Calculated properties

## NbVPd4 (No. 47)
r²SCAN results
elastic constant C44: 112 GPa
elastic constant C55: 45.8 GPa
elastic constant C66: 113 GPa

## alpha-Li3BN2
HSE06 results
calculated smallest direct gap: 5.24 eV
calculated SOC-corrected band gap: 4.67 eV

## Co6RhIr (No. 187)
r²SCAN results
volume-normalized absorption cross section of a small nanosphere in water (400–700 nm): 8.8 μm²/μm³
volume-normalized absorption cross section of a small nanosphere in water (700–1350 nm): 3.2 μm²/μm³

## Dy5V2O12 (No. 2)
r2SCAN+U shifted to the HSE06 gap results
refractive index in the long-wavelength limit: 2.27
high-frequency dielectric constant ε∞: 5.14
589 nm refractive index: 1.91
birefringence in the long-wavelength limit: 0.401
Δn(589 nm): 1.623
photon energy at which the direct absorption coefficient reaches 1 μm⁻¹: 1.77 eV